According to r²SCAN+D4, tetragonal KAg2PO4 (I-42m) has an electron band mass of 0.42 m0. At the DFT (PBEsol) level, rhombohedral TlPbI3 (R-3) (remark: doubtful) shows an electron band mass of 0.57 m0. At the TASK level, tetragonal ordered Rb1.5K0.5O (P-4m2) shows an electron band mass of 0.45 m0. According to SCAN+rVV10, tetragonal ordered MgS0.8Te0.2 (I-4m2) has an electron band mass of 0.31 m0. At the DFT (PBEsol) level, monoclinic Cu2Al2SeTe3 (C2) shows an electron band mass of 0.12 m0. According to WC, tetragonal Na3AuI2 (I4/mmm) has an electron band mass of 0.62 m0. At the r²SCAN+D3(BJ) level, tetragonal Ag2InBS4 (I-4) shows an electron band mass of 0.20 m0. At the DFT (PBEsol) level, cubic CsSrIrH6 (F-43m) shows an electron band mass of 0.94 m0. According to LMBJ, monoclinic MgZnHgCl6 (Cm) has an electron band mass of 1.03 m0. According to mTASK, hexagonal Mg2ZnBN3 (P63/mmc) has an electron band mass of 0.24 m0. At the DFT (PBEsol) level, tetragonal Cu4TiTe4 (I-42m) shows an electron band mass of 0.80 m0. According to PBEsol+U, trigonal BaSbBiO6 (P312) has an electron band mass of 0.48 m0. According to BEEF-vdW, monoclinic Ba2SiS2Se2 (P21/m) has an electron band mass of 0.57 m0. At the DFT-LDA level, rhombohedral BeBiO3 (R3) shows an electron band mass of 2.11 m0. According to r²SCAN-L, monoclinic Ba2Sb2O2Te3 (C2/m) (remark: doubtful) has an electron band mass of 0.28 m0. At the DFT (PBEsol) level, monoclinic Ag3AlGa2O6 (C2/m) shows an electron band mass of 0.38 m0.